Within vdW-DF2, monoclinic BeInN (P2₁/c, No. 14) (in the unit cell of LiBeN) is found to have a DOS within ~0.4 eV of EF of 0.133 states/eV per atom.
Within PET-OMat-S (machine-learned potential), NiAs-type CuSn (P6₃/mmc, No. 194) (uniaxial ε_[0001] = -4.5%, ε⊥ = 0) (remark: without LO-TO splitting) is found to have a highest Γ-point phonon frequency of 263 cm-1.
tetragonal NbO₄Y (P4̄m2, No. 115) was studied in MACE-MPA-0+D3(BJ) (machine-learned potential), where its ΔHf equals -3.10 eV per atom.
monoclinic O₂Zr was studied in LDA (remark: doubtful: it includes the strain energy of another functional's geometry), where its ΔHf equals -3.83 eV per atom. In experiments on O2Zr (P21/c), the formation enthalpy is -1100.6 kJ/mol, or -3.8023 eV/atom (monoclinic, 298 K).
monoclinic AgN₂NaO₄ (Cm, No. 8) was studied in WC, where its theoretical energy gap equals 1.85 eV.
Within MACE-MPA-0 (machine-learned potential), CdZnSeS (Pmm2) (-1% biaxial strain in the (001) plane) is found to have a volume of 24.6 Å³/atom.
monoclinic Ge₆Ni₄Y₃ (P2₁/m, No. 11) was studied in GGA-PBE, where its maximum spin magnetic moment on a single atom equals 0.000 μ_B.
tetragonal LaO₄PbSc (I4mm, No. 107) was studied in GGA-PBEsol, where its theoretical energy gap equals 2.05 eV.
Within LDA, orthorhombic BiF₂N₂V (Cmmm, No. 65) is found to have a DOS within ~0.2 eV of EF of 0.475 states/eV per atom, a degree of spin polarisation around EF of 40.88 % and a maximum spin magnetic moment on a single atom of 0.946 μ_B.
trigonal AgBr₂K (P3̄m1, No. 164) (under biaxial strain of +1.5% in the (0001) plane) was studied in CHGNet 0.3.0 (machine-learned potential), where its energy difference ΔE with respect to the unstrained lattice equals 0.896 meV atom⁻¹ and its mean in-plane normal stress in the tension-positive convention equals 0.295 GPa.
Within PET-MAD-S 1.6+D3(BJ) (machine-learned potential), wurtzite AsGa is found to have a ΔHf of -0.43 eV per atom. Experimentally, AsGa (F-43m) has a formation enthalpy of -71 kJ/mol (298 K).
Within RPBE, alpha-PbO2-type GeO₂ (Pbcn, No. 60) (remark: doubtful: it includes the strain energy of another functional's geometry) is found to have a ΔHf of -1.35 eV per atom. In experiments on GeO2 (hexagonal, P3121), the formation enthalpy is -1.9164 eV/atom (298 K, fluorine bomb calorimetry).
cubic InIr (Pm3̄m, No. 221) was studied in PET-OMat-S (machine-learned potential) (remark: without LO-TO splitting), where its highest Γ-point phonon frequency equals 153 cm-1.
Zn2SSe (P-4m2) (+1.2% uniaxial strain along [001]) was studied in GW (G0W0@PBE), where its theoretical energy gap equals 2.39 eV.
Within vdW-DF-cx, Zr3NbC4 (R-3m) (+1.2% uniaxial strain along [1-100]) is found to have a theoretical energy gap of 0.00 eV.
wurtzite AsIn was studied in GFN1-xTB (tight binding), where its bulk elastic modulus equals 53 GPa. Measurements on AsIn (zincblende, F-43m) find a bulk modulus of 60 GPa.
orthorhombic Fe₅Ni₃ (C222, No. 21) (under biaxial strain of +1% in the (001) plane) was studied in GGA-PBEsol, where its maximum distance from Ni to its first-shell neighbors equals 2.522 angstrom and its out-of-plane strain normal to (001) equals -0.707 %.
Within GGA-PBE, monoclinic AlN₆Sc₂Y₃ (P2/m, No. 10) is found to have a ρ_calc of 5.100 g/cm³, an avg. NN distance rNN of 2.278 angstrom, a lattice parameter a of 5.732 angstrom, a b-axis lattice constant of 3.291 angstrom, a c-axis lattice parameter of 8.072 angstrom and a cell angle beta (conventional cell) of 90.71 deg.
A sheet of Ga2SeS (-0.5% biaxial strain in its plane) was studied in GGA-PBE (remark: doubtful), where its CBM depth below vacuum equals 4.02 eV.
Within revPBE, trigonal ordered In₀.₅Al₀.₅N (P3m1, No. 156) (under biaxial strain of -0.5% in the (0001) plane) is found to have a volume of 13.5 Å³/atom.
Within B3LYP, K4PtNiH4 (P4/mmm) (-3% uniaxial strain along [110]) is found to have a theoretical minimum vertical band gap of 1.468 eV.
tetragonal Al₂MnPb₂Re (P4̄m2, No. 115) was studied in GGA-PBEsol, where its volume equals 19.0 Å³/atom.
TaRhCo2 (P4/mmm) was studied in GGA-PBEsol, where its ρ_calc equals 13.35 g/cm³, its avg. NN distance rNN equals 2.597 angstrom, its lattice parameter a equals 3.706 angstrom, its c-axis lattice parameter equals 3.640 angstrom and its mean distance between the rhodium site and the 12 closest atoms equals 2.605 angstrom.
Within GGA-PBEsol, tetragonal MgMn₃S₄ (P4̄m2, No. 115) is found to have a ρ_calc of 3.272 g/cm³, an avg. NN distance rNN of 2.344 angstrom, a lattice parameter a of 3.839 angstrom, a c-axis lattice parameter of 10.93 angstrom and a mean distance between the sulfur site and the 4 closest atoms of 2.357 angstrom.
hexagonal ordered W₀.₂₅Mo₀.₇₅S₂ (P6̄m2, No. 187) was studied in PBE+D3(BJ), where its ΔHf equals -1.00 eV per atom.
Within rev-vdW-DF2, trigonal CGeSiSn (P3m1, No. 156) is found to have a lattice parameter a of 3.361 angstrom, a c-axis lattice parameter of 15.37 angstrom, a ρ_calc of 5.111 g/cm³ and an avg. NN distance rNN of 2.204 angstrom.
Within GLLB-SC, 3C-CSi ([110] axis strained uniaxially by +2%) is found to have a conduction-band effective mass of 0.31 m_e. When unstrained CSi (3C, F-43m) is measured, the electron mass is 0.32 m_e (conductivity).
Within GGA-PBEsol, Ba2PbSnO6 (P4/mmm) is found to have a volume of 15.0 Å³/atom.
Within GGA-PBE, rhombohedral GaInO₆Sc₂ (R3, No. 146) is found to have a lowest zone-centre optic mode frequency (negative when imaginary) of 141.0 cm-1.
Within GGA-PBE, orthorhombic ordered Mg₀.₆Zn₀.₄O (Immm, No. 71) is found to have a lattice parameter a of 3.036 angstrom, a b-axis lattice constant of 4.281 angstrom, a c-axis lattice parameter of 15.14 angstrom, a ρ_calc of 4.787 g/cm³ and an avg. NN distance rNN of 2.126 angstrom.
Within GGA-PBEsol, B2 AlNi (+1.6% biaxial strain in (111), no Poisson relaxation) is found to have an avg. NN distance rNN of 2.479 angstrom, a minimum first-shell distance around Al of 2.479 angstrom and a maximum distance from Al to its first-shell neighbors of 2.514 angstrom.
Within PBE0@PBE, orthorhombic AlBGaP₃ (C222₁, No. 20) (+3% [010]/[001] shear strain) is found to have a theoretical minimum vertical band gap of 2.687 eV.